Simulation summary

formula	system	method	remark	C_Q(¹⁷O) [MHz]	η (EFG)
amorphous form of InGaZnO4	O atom (bonded to 1 In, 2 Ga and 1 Zn; 3.14 Å from the defect) at interstitial H (charge -1; as a hydroxyl; nearest metals Zn at 2.4 Å, Ga at 2.7 Å, In at 2.8 Å, In at 2.9 Å and Zn at 3.3 Å)	r²SCAN	such values missed their lab check; a learned potential made the glass; metals trap two of the electrons, and in HSE06 such forms are almost never as stable as charge +1; includes a lasting rearrangement of the glass	-2.51	0.64